[HSE06+D3(BJ)] Bi₂Se₂ClI in P3m1, no. 156, bismuth-site magnesium (6-fold site), on 1 of 8 sublattice sites: theoretical largest energy gap near the Fermi level = 2.048 eV, theoretical energy gap between occupied and unoccupied states = 0.000 eV
[HSE] YScInAl in F-43m, no. 216, (110) surface plane, 12.5-Å-thick slab: theoretical bandgap energy = 0.00 eV
[GGA-PBEsol] Ni₇B₃ in P6₃mc, no. 186, neutral carbon in an interstitial position, 40 atoms/cell: mean density of states in a window of roughly ±0.4 eV centred on EF = 0.534 states/eV per atom
[SevenNet-l3i5 (machine-learned potential)] NiPtTe₁₀ in C2/m, no. 12: G_VRH = 9.36 GPa, polycrystalline Young's modulus (Hill) = 23.30 GPa, highest phonon frequency at q = 0 for the cell used in the calculation = 208.2 cm⁻¹, mixing enthalpy with respect to P2/m PtTe₅ and P2/m NiTe₅ = 3.022 meV atom⁻¹, Poisson's ratio (Voigt–Reuss–Hill average) = 0.245, longitudinal wave speed cL in a polycrystal = 1.972 km s⁻¹
[HSE] CdHg3Zn2S6 in P3m1: theoretical largest energy gap near the Fermi level = 1.196 eV, theoretical energy gap between occupied and unoccupied states = 1.196 eV
[PET-OMat-S (machine-learned potential)] SnGe4Si in P1, neutral Sn vacancy (next to 4 Ge), 24-atom cell, from the pure elements: energy of formation = 2.16 eV
[r²SCAN] RhPoBr, neutral missing rhodium atom in a sheet, 36 atoms/cell (remark: doubtful): ionisation energy = 5.23 eV
[MS1] K2PdF4 in C2/m, (110) surface, 5.0 Å film: electron affinity = 1.76 eV
[HSE] PdCu3 in I4/mmm, (100) surface, 5.5 Å film (remark: doubtful: it includes the strain energy of another functional's geometry): E_surf = 1.42 J/m2
[PET-MAD-S 1.6 (machine-learned potential)] Mo₂Zn in P-3m1, no. 164: volume = 15.1 Å³ per atom
[r2SCAN+rVV10] Co4Pd3 in P3m1, Ir substituting for Co (site 2 of 8), 12.5% Ir: mean density of states in a window of roughly ±0.4 eV centred on EF = 0.891 states/eV per atom, spin polarization ratio near the Fermi energy = -62.47 %, net spin magnetic moment per cell = 16.79 μB, maximum atom-resolved spin moment = 2.252 μB
[GGA-PBEsol] Ca₃Ag₂F₈ in P2/m, no. 10, (100) surface plane, 13.3-Å-thick slab: electron affinity = 3.69 eV